| Formula | System | Functional | Remark | Reaction energy including product desorption, relative to the separated reactants [eV] |
|---|---|---|---|---|
| surface-hydroxylated (-111)-oriented monoclinic HfO2 carrying 2.3 terminally bound and 2.3 bridged OH per nm² | reaction O-H* + HfCp(NMe2)3 → O-Hf(NMe2)3* + CpH (HfCp(NMe2)3 = (cyclopentadienyl)tris(dimethylamido)hafnium), 1.31 nm² cell | ωB97M-V//r²SCAN+rVV10 | not checked against measurements | -1.90 |